{"compound": "In2Te3O9", "space_group": "#176", "method": "PBEsol", "average volume per atom [Å³/atom]": 23.1}
{"compound": "MoVO2", "space_group": "#7", "method": "r2SCAN+U", "average volume per atom [Å³/atom]": 12.6}
{"compound": "Au6Cu4Pd6B", "space_group": "#229", "method": "r2SCAN", "average volume per atom [Å³/atom]": 14.8}
{"compound": "B2ONF", "space_group": "#63", "method": "r2SCAN+rVV10", "average volume per atom [Å³/atom]": 10.2}
{"compound": "Na5WSbS8", "space_group": "I-4", "method": "r2SCAN", "average volume per atom [Å³/atom]": 25.2}
{"compound": "PdAg3", "space_group": "Pmm2", "method": "r2SCAN", "average volume per atom [Å³/atom]": 16.6}
{"compound": "Y2ON", "space_group": "#166", "method": "r2SCAN", "average volume per atom [Å³/atom]": 14.2}
{"compound": "Er3Cu3Sb4", "space_group": "I-43d", "method": "r2SCAN", "average volume per atom [Å³/atom]": 21.4}